Calculated properties

| Formula | System | Functional | Remark | Number of s electrons gained within the atom's sphere on introducing the defect |
|---|---|---|---|---|
| amorphous In-Ga-Zn-O (In:Ga:Zn = 2:3:1) | In atom (with a share of the trapped electrons; neighbours O at 2.14, 2.15, 2.18 and 2.19 Å; nearest metal Ga at 2.68 Å; 1.75 Å from the defect) at an O vacancy (charge 0; the missing O was bonded to 1 In and 2 Ga; nearest metals Ga at 1.6 Å, In at 1.7 Å, Ga at 2.2 Å, Zn at 2.9 Å and In at 3.1 Å) | r2SCAN meta-GGA | a learned potential made the glass | 0.09 |
| amorphous gallium zinc oxide with an atomic Ga:Zn ratio of 2:1 | Ga atom (with a share of the trapped electrons; neighbours O at 1.88 and 2.14 Å; H at 1.61 Å; nearest metal Zn at 2.46 Å; 1.19 Å from the defect) at an O vacancy with one H 2.2 Å away (charge -1; as H on metal; the missing O was bonded to 2 Ga and 1 Zn; the metals nearest to the vacant site are Ga at 1.2 Å, Zn at 1.9 Å, Ga at 2.4 Å, Ga at 2.7 Å and Zn at 3.1 Å) | r2SCAN meta-GGA | a learned potential made the glass; metals trap two of the electrons | 0.20 |